formula	symmetry	functional	result
Ac3Au3Sb4	I-43d	HSE06 hybrid DFT	computed minimum vertical gap between the valence and conduction bands 1.01 eV; computed band gap with SOC 0.76 eV
GaAsO3	#148	HSE06 hybrid DFT	computed minimum vertical gap between the valence and conduction bands 5.16 eV
SrB2O3F2	#150	r2SCAN meta-GGA	computed minimum vertical gap between the valence and conduction bands 8.39 eV
TaNaCs2Te4	#134	HSE06 hybrid DFT	computed minimum vertical gap between the valence and conduction bands 2.18 eV
AlZn3NaSe5	#19	HSE06 hybrid DFT	computed minimum vertical gap between the valence and conduction bands 2.79 eV
Hf2ThO6	#14	HSE06 hybrid DFT	computed minimum vertical gap between the valence and conduction bands 5.82 eV
BeZnS2	#33	HSE06 hybrid DFT	computed minimum vertical gap between the valence and conduction bands 4.74 eV
Sn7Ag4Se16	#166	HSE06 hybrid DFT	computed minimum vertical gap between the valence and conduction bands 0.44 eV